Calculated properties

Calculations on diffusion of interstitial I in W in Pm-3n, no. 223 with PBEsol on rescaled r2SCAN geometries (remark: not checked against measurements; the small cell strains the interstitial, raising its energy; the small cell strains the saddle, raising its energy) yield a migration barrier for 3D diffusion without ZPE correction of 0.81 eV and a ZPE-corrected 3D migration barrier (ZPE from r2SCAN) of 0.81 eV.
Calculations on diffusion of interstitial Cl in TiAlN2 in I4_1/amd, no. 141 (resting state: Cl_N + kicked-out N) with PBEsol on rescaled r2SCAN geometries (remark: not checked against measurements; the small cell strains the interstitial, raising its energy; the small cell strains the saddle, raising its energy; a lower path may have been missed) yield a migration barrier for 3D diffusion without ZPE correction of 3.98 eV and a ZPE-corrected 3D migration barrier (ZPE from r2SCAN) of 3.98 eV.
Calculations on diffusion of interstitial C in Ta4N5 in I4/m, no. 87 (via a kick-out step in which C replaces a lattice N atom) with RPBE on rescaled r2SCAN geometries (remark: not checked against measurements) yield a migration barrier for 3D diffusion without ZPE correction of 3.60 eV and a ZPE-corrected 3D migration barrier (ZPE from r2SCAN) of 3.57 eV.
Calculations on diffusion of interstitial Ar in TiSi2 in Cmcm, no. 63 (via a kick-out step in which Ar replaces a lattice Si atom) with r2SCAN (remark: not checked against measurements; the lowest interstitial has a host atom off its site, which may take a high barrier to reach; the small cell strains the interstitial, raising its energy; the small cell strains the saddle, raising its energy; one hop wasn't confirmed by a DFT saddle, so a barrier may be higher; a lower path may have been missed; reaching this path from the most stable site may cost more) yield a migration barrier for 3D diffusion without ZPE correction of 2.07 eV and a zero-point-corrected energy barrier to three-dimensional migration of 2.07 eV.
Calculations on diffusion of interstitial He in Co in Fm-3m, no. 225 (FM spin configuration) with RPBE (remark: not checked against measurements) yield a migration barrier for 3D diffusion without ZPE correction of 0.26 eV and a zero-point-corrected energy barrier to three-dimensional migration of 0.22 eV.
Calculations on diffusion of interstitial O in NbN in P-6m2, no. 187 with RPBE on rescaled r2SCAN geometries (remark: not checked against measurements; a lower path may have been missed) yield a migration barrier for 3D diffusion without ZPE correction of 3.73 eV and a ZPE-corrected 3D migration barrier (ZPE from r2SCAN) of 3.67 eV.
With r2SCAN+rVV10 on rescaled r2SCAN geometries, we obtain for diffusion of interstitial B in Ti5Si3 in P6_3/mcm, no. 193 (remark: not checked against measurements) a migration barrier for 3D diffusion without ZPE correction of 3.35 eV and a ZPE-corrected 3D migration barrier (ZPE from r2SCAN) of 3.31 eV.